Q: What does rev-vdW-DF2 give for a substitutional Lu impurity at the W site in WAlO₄ (space group #65) (site fraction 1/4) (remark: doubtful: the average over energy may be far from the value at the Fermi level itself, and can even change the other way)?
A: The mean density of states in a window of roughly ±0.4 eV centred on E_F is 0.129 states/eV per atom.

Task: estimate the r²SCAN+D3(BJ) result for a substitutional Sn impurity at the Sb site in PoSbI (space group #12) (site fraction 1/12).
Answer: ΔE_sub 0.11 eV

Task: estimate the DFT (PBEsol) result for a (1 0 0) slab of MnCo₄ (space group #87) (slab thickness = 8.2 Å).
Answer: calculated VBM–CBM gap 0.00 eV

Experimentally, Gd2S3 (phase not stated) has a band gap of 2.55 eV.
Q: What does r²SCANh give for alpha-Gd₂S₃?
A: The calculated largest energy gap near the Fermi level is 1.232 eV, the calculated energy separation between the highest filled and lowest empty states is 1.232 eV and the largest on-site spin moment is 7.019 μB.

Task: estimate the PET-MAD-S 1.6 (machine-learned potential) result for a substitutional Bi impurity at the Se site (next to 6 Pb) in Pb₄SnS₃Se₂ (space group #8) (site fraction 1/6).
Answer: ΔE_sub 2.11 eV

Task: estimate the r²SCAN+rVV10 result for MoOBr4 (space group P1) (remark: doubtful).
Answer: directionally averaged hole effective mass (harmonic mean) 0.916 m₀

Q: What does DFT (PBEsol) give for Cu substituting for Ga in Pt4GaSi (space group P4/mmm) (1 in 4)?
A: The ΔE_sub is 1.83 eV.

Task: estimate the HSE06 hybrid DFT result for the (010) surface of NbVC (space group C2/m) (6.0 Å film).
Answer: calculated VBM–CBM gap 0.00 eV

Q: What does r2SCAN meta-GGA give for CsRbH₂Br₄ (space group #97)?
A: The elastic constant C44 is 4.72 GPa, the isotropic Poisson ratio (VRH) is 0.303, the polycrystalline P-wave velocity is 2.349 km/s, the S-wave velocity of the polycrystalline material is 1.249 km/s and the θ_D from the mean sound velocity is 129.5 K.

Task: estimate the MACE-MPA-0 (machine-learned potential) result for a neutral vacant Se site (6-fold site) in a sheet of Bi₂SSe₂ (pure-element reservoirs, 35-atom supercell).
Answer: defect formation energy 1.79 eV

Task: estimate the DFT (PBEsol) result for YAuO₂ (space group #166).
Answer: incompressibility 126 GPa

Q: What does DFT (PBEsol) give for a slab model of the (100) surface of InP (about 14 Å thick, with antimony in place of the outermost phosphorus)?
A: The calculated E_g^dir is 0.193 eV.

Q: What does DFT (PBEsol) give for a (112̄0) slab of YNbN₂ (space group #194) (slab thickness = 4.7 Å)?
A: The mean density of states in a window of roughly ±0.2 eV centred on E_F is 0.602 states/eV per atom.

Task: estimate the r2SCAN meta-GGA result for a neutral V-on-Fe antisite in VFeSb (space group P63/mmc) (36-atom cell) (remark: doubtful).
Answer: mean density of states in a window of roughly ±0.4 eV centred on E_F 0.926 states/eV per atom, spin polarisation in the vicinity of the Fermi level -11.52 %, total spin magnetic moment of the cell 25.55 μB and largest on-site spin moment 2.265 μB

Task: estimate the DFT (PBEsol) result for CrMnCoSi (space group #216) (remark: doubtful).
Answer: total magnetic moment per atom 0.50 μB/atom

Q: What does optPBE-vdW give for a (101̄0) slab of FeB₂ (space group #194) (slab thickness = 4.8 Å)?
A: The calculated VBM–CBM gap is 0.00 eV.

Q: What does r2SCAN meta-GGA give for a (0 1 0) slab of VWAsP (space group #31) (slab thickness = 17.1 Å)?
A: The mean density of states in a window of roughly ±0.2 eV centred on E_F is 0.533 states/eV per atom.

Q: What does r2SCAN meta-GGA give for a (112̄0) slab of SrRuOsO₆ (space group #149) (slab thickness = 5.3 Å)?
A: The EA is 3.68 eV.

Task: estimate the DFT (PBEsol) result for VMo₄Ir₅ (space group #123).
Answer: mean density of states in a window of roughly ±0.2 eV centred on E_F 0.698 states/eV per atom, Voigt–Reuss–Hill shear modulus 180.2 GPa, Hill-averaged Young's modulus 457.8 GPa, elastic constant C11 658.7 GPa, elastic constant C12 92.94 GPa and elastic constant C13 238.9 GPa

Task: estimate the HSEsol result for Na substituting for Si (6-fold site) in Pt2Si3 (space group P63/mmc) (1 in 18).
Answer: mean density of states in a window of roughly ±0.4 eV centred on E_F 0.244 states/eV per atom

Task: estimate the DFT-LDA result for Fe substituting for Ge in GeAs2Te4 (space group R-3m) (14.3% Fe).
Answer: calculated energy separation between the highest filled and lowest empty states 0.000 eV

Task: estimate the HSE06 hybrid DFT result for neutral antisite Sb on the P sublattice (site 4 of 4) in In₄AlP₄Sb (space group #44) (pure-element reservoirs, 30-atom supercell) (remark: doubtful: it includes the strain energy of another functional's geometry).
Answer: defect formation energy 0.66 eV

Task: estimate the DFT (PBEsol) result for a neutral vacant As site (site 4 of 5) in Al₈PAs₅Sb₂ (space group #8) (supercell of 32 atoms).
Answer: mean radial shift ⟨Δr⟩ of the defect's first neighbours (negative if inward) -0.250 Å and greatest distance moved by any host atom 0.602 Å

Task: estimate the SOGGA result for the (100) surface of Ba2CuGe2O7 (space group P-421m) (12.7 Å film) (remark: doubtful: it includes the strain energy of another functional's geometry).
Answer: surface formation energy 1.37 J/m^2

Task: estimate the r2SCAN meta-GGA result for Sc₂MnNi₂ (space group #12).
Answer: mean density of states in a window of roughly ±0.4 eV centred on E_F 0.710 states/eV per atom and largest on-site spin moment 3.804 μB

Q: What does DFT-LDA give for a (0 1 0) slab of MgLa₂Co₂ (space group #71) (slab thickness = 11.4 Å) (remark: doubtful: it includes the strain energy of another functional's geometry)?
A: The surface formation energy is 0.97 J/m^2.

Q: What does PBEsol+DMFT give for CoIn2 (space group Fddd)?
A: The largest persistent d-electron local moment in the paramagnet is 0.362 μB, the largest instantaneous d-shell magnetic moment is 1.423 μB and the ratio of the quasiparticle effective mass to the band mass is 1.509.

Q: What does r²SCAN+SOC give for a (1 0 0) slab of Pt₂Cu (space group #63) (slab thickness = 5.6 Å)?
A: The mean density of states in a window of roughly ±0.2 eV centred on E_F is 1.179 states/eV per atom.

Task: estimate the vdW-DF-cx result for a (1 0 0) slab of SrIr₂As₂ (space group #139) (slab thickness = 8.1 Å).
Answer: mean density of states in a window of roughly ±0.2 eV centred on E_F 0.326 states/eV per atom

Q: What does DFT-LDA give for a substitutional B impurity at the C site (site 2 of 3) in Zr₈C₅N₃ (space group #166) (site fraction 1/10)?
A: The mean density of states in a window of roughly ±0.4 eV centred on E_F is 0.240 states/eV per atom.

Task: estimate the DFT (PBEsol) result for a (0 0 1) slab of Mo₅Al₃ (space group #140) (slab thickness = 11.1 Å).
Answer: E_vac − E_F 4.48 eV

Task: estimate the HSE06 hybrid DFT result for a (112̄0) slab of TiCrAlC (space group #187) (slab thickness = 5.8 Å) (remark: doubtful: it includes the strain energy of another functional's geometry).
Answer: surface formation energy 2.53 J/m^2